N₂H₄* dissociation to NH₂NH* + H* on NH/Mo(110) with 7.1 NH species/nm², 1.12 nm² cell by rev-vdW-DF2 (remark: the layer has a lower arrangement that the search missed; the layer rearranges into a higher form than its reference, and a lower one may exist; the search may have missed a lower arrangement of the layer) -> N-H bond length in the transition state (breaking bond) 1.29 angstrom, rigid-slab imaginary frequency at the first-order saddle point, given as a positive number 1159 cm⁻¹, net Bader charge on the adsorbate in the activated complex -0.34 e, zero-point energy correction to the forward activation energy -0.18 eV